First-principles data

otherwise H-saturated Si(001)(2×1), reaction GeH3* + H* → GeH2* + H2(g) (elimination from an adsorbed fragment; the group's H leaves with the other site's H) at neighbouring atoms of two dimers in one row (Si-GeH3 and Si-H), 2.36 nm² slab cell / HSE06-D3(BJ)//r2SCAN+rVV10 (remark: not checked against measurements) / reaction barrier: 2.84 eV / ΔE‡_rev (adsorbed products): 1.76 eV
otherwise clean Ge(001)-(2×1) with a Si top layer, reaction Cl* + H* → HCl(g) (recombinative desorption) at neighbouring atoms of two dimers in one row (Si-Cl and Si-H), 2.56 nm² slab cell / r2SCAN+rVV10 (remark: this method missed its lab check on barriers; a state with two lone dangling bonds may have a lower, spin-polarized form; the saddle may be that of another motion) / reaction barrier: 2.52 eV / ΔE‡_rev (adsorbed products): 0.04 eV / Ea,overall incl. desorption (largest energy increase from any state to a later one): 2.83 eV
amorphous HfO2 with 6.7 OH per nm², reaction iPrOH → OiPr* + H* (by O-H scission; iPrOH = isopropanol), 1.19 nm² cell / rev-vdW-DF2//r2SCAN+rVV10 (remark: r2SCAN+rVV10 missed its lab check on barriers; one patch of a glass that a learned potential made) / barrier height measured from the adsorbed state: 0.50 eV / TS energy relative to separated reactants: -0.55 eV
hydroxylated monoclinic ZrO2(-111), with 4.5 bridging OH per nm², carrying the product of O-H* + RuO4 → O-RuO3(OH)*, reaction RuO3(OH)* + H2 → (RuO3(OH)·H2)* (with its H-H bond parted), lateral cell area: 1.33 nm² / rev-vdW-DF2//r2SCAN+rVV10 (remark: not checked against measurements) / barrier height measured from the adsorbed state: 0.12 eV / TS energy relative to separated reactants: 0.06 eV / E(adsorbed products) − E(separated reactants): -2.84 eV
bare TiN(100), reaction OctSH → C8H17S* + H* (by S-H scission, with the H going to the surface's N; OctSH = 1-octanethiol), 1.78 nm² cell / optB88-vdW//r2SCAN+rVV10 (remark: r2SCAN+rVV10 missed its lab check on barriers) / barrier height measured from the adsorbed state: 0.36 eV / TS energy relative to separated reactants: -1.20 eV
amorphous SiO2 surface with 4.1 F atoms per nm², reaction MoCl5 → MoCl4* + Cl*, lateral cell area: 1.45 nm² / optB88-vdW//r2SCAN+rVV10 (remark: r2SCAN+rVV10 missed its lab check on barriers; one patch of a glass that a learned potential made; the slab has a lower form) / barrier height measured from the adsorbed state: 2.69 eV / TS energy relative to separated reactants: 1.85 eV
β-Si3N4(0001) with 6.0 OH and 6.0 NH per nm², reaction O-H* + HfI4 → O-HfI3* + HI, 1.50 nm² cell / ωB97M-V//r2SCAN+rVV10 (remark: r2SCAN+rVV10 missed its lab check on barriers; a lower path may exist; includes a surface proton's move; the slab has a lower form) / barrier height measured from the adsorbed state: 1.89 eV
clean GaAs (110), reaction AsH3(g) → AsH2* + H* (dissociative adsorption; AsH2 goes to the Ga atom and H to the As atom) at two top atoms that surface each other across a trough (bare Ga and bare As), 1.35 nm² slab cell / HSE06-D3(BJ)//r2SCAN+rVV10 (remark: r2SCAN+rVV10 missed its lab check on barriers) / ΔE‡ (from the adsorbed state): 0.46 eV / transition state energy with respect to the isolated reactants: -0.38 eV / reverse barrier: 0.24 eV
bare silicon (001) wafer surface, 2×1 reconstructed, reaction PH3(g) → PH2* + H* (dissociative adsorption; PH2 goes to the Si atom and H to the P atom) at the two atoms of one dimer (bare Si and bare P), 2.36 nm² slab cell / HSE06-D3(BJ)//r2SCAN+rVV10 (remark: r2SCAN+rVV10 missed its lab check on barriers; a lower path may exist; its electronic state is in doubt; the adsorbed state is at another site) / ΔE‡ (from the adsorbed state): 1.20 eV
bare W(110) surface, reaction RuCp2 → Ru(C5H5)* + C5H5* (dissociative adsorption), 1.13 nm² slab cell / r2SCAN+rVV10 (remark: this method missed its lab check on barriers; a lower path may exist; the saddle may be that of another motion) / ΔE‡ (from the adsorbed state): 0.93 eV / transition state energy with respect to the isolated reactants: -0.28 eV / reverse barrier: 4.74 eV / overall reaction barrier, maximum energy rise from any state to a subsequent state: 0.93 eV
Cu2O(100) with 5.6 bridging OH per nm² (a model of copper's native oxide), reaction WCl5 → WCl4* + Cl* (with one of the surface's O pulled off it and onto the W, so that the unit has no bond to the surface), 1.43 nm² cell / rev-vdW-DF2//r2SCAN+rVV10 (remark: r2SCAN+rVV10 missed its lab check on barriers; a lower path may exist; a lower, reacted state exists; an electron probably moves on adsorption; includes a rearrangement of the surface) / barrier height measured from the adsorbed state: 0.24 eV
bare Mo(110) surface, reaction [CH3S]* + MoO2Cl2 → Cl* + [CH3S]MoO2Cl at a full inhibitor layer of methanethiol (bound by MeSH → CH3S* + ½ H2; 7.8 per nm²), lateral cell area: 1.54 nm² / r2SCAN+rVV10 (remark: not checked against measurements; an unconfirmed saddle; the adsorbed precursor is ionized, so this holds only at about one per cell) / barrier height measured from the adsorbed state: 1.93 eV
bare Ru(0001) surface, reaction RuCpEt(CO)2 → C9H9O2Ru* + H* (by C-H scission; RuCpEt(CO)2 = dicarbonyl(cyclopentadienyl)(ethyl)ruthenium), lateral cell area: 1.01 nm² / optB88-vdW//r2SCAN+rVV10 (remark: r2SCAN+rVV10 missed its lab check on barriers; a lower path may exist) / barrier height measured from the adsorbed state: 0.32 eV / TS energy relative to separated reactants: -2.23 eV
bare germanium (001) wafer surface, 2×1 reconstructed, reaction SiH3Cl(g) → SiH2Cl* + H* (dissociative adsorption) at the two atoms of one dimer (bare Ge and bare Ge), 2.56 nm² slab cell / rev-vdW-DF2//r2SCAN+rVV10 (remark: r2SCAN+rVV10 missed its lab check on barriers) / ΔE‡ (from the adsorbed state): 0.54 eV / transition state energy with respect to the isolated reactants: 0.24 eV / reverse barrier: 1.51 eV / overall reaction barrier, maximum energy rise from any state to a subsequent state: 0.54 eV
α-Al2O3(0001), hydroxylated, 15.3 bridging OH groups/nm², reaction O-SiMe3* + ZnEt2 → O-ZnEt* + SiMe3Et (inhibitor's displacement; following O-H* + SiMe3(NMe2) → O-SiMe3* + HNMe2; the grafted Si is bonded to one O of the surface), 1.37 nm² slab cell / r2SCAN+rVV10 (remark: not checked against measurements; a lower path may exist) / ΔE‡ (from the adsorbed state): 3.50 eV / transition state energy with respect to the isolated reactants: 2.68 eV / ΔE‡_rev (adsorbed products): 3.34 eV / Ea,overall incl. desorption (largest energy increase from any state to a later one): 3.50 eV
AlN(0001) with a mixed 3:1 NH2:NH3 termination, one group on every top Al atom, reaction N-H* + Hf(OiPr)4 → N-Hf(OiPr)3* + iPrOH (Hf(OiPr)4 = tetraisopropoxohafnium), lateral cell area: 1.00 nm² / HSE06-D3(BJ)//r2SCAN+rVV10 (remark: r2SCAN+rVV10 missed its lab check on barriers; a lower path may exist; crowded by its periodic images; the polar slab has an unscreened field) / barrier height measured from the adsorbed state: 0.95 eV / TS energy relative to separated reactants: -0.48 eV